DFT results

When Mo3W3Si2 [R-3, rhombohedral] (2/2 superlattice) is calculated with DFT-r2SCAN, the density is 12.65 g/cm3, the mean nearest-neighbor separation is 2.512 Å, the a is 6.927 Å, the cell parameter along the c axis is 16.98 Å, the Mo–neighbour distance averaged over the 14 closest atoms is 2.848 Å and the W–neighbour distance averaged over the 14 closest atoms is 2.846 Å.
We ran DFT-r2SCAN on Nb2IrPtSi2 [Pmc21, orthorhombic] (1/1 superlattice) and found that its density is 11.64 g/cm3, its mean nearest-neighbor separation is 2.486 Å, its a is 3.791 Å, its unit cell dimension b is 7.336 Å, its cell parameter along the c axis is 6.457 Å and its Pt–neighbour distance averaged over the 4 closest atoms is 2.450 Å.